DFT (PBE) predicts that Al4As3P (P-43m) (remark: doubtful: it includes the strain energy of another functional's geometry) has an energy of mixing from AlAs and AlP in the F-43m structure of 5.442 meV/atom. WC predicts that Al4AsP3 (P-43m) (remark: doubtful: it includes the strain energy of another functional's geometry) has an energy of mixing from AlAs and AlP in the F-43m structure of 6.838 meV/atom. PBEsol+D3 predicts that Al2AsP (P-4m2) has an energy of mixing from AlAs and AlP in the F-43m structure of 6.763 meV/atom.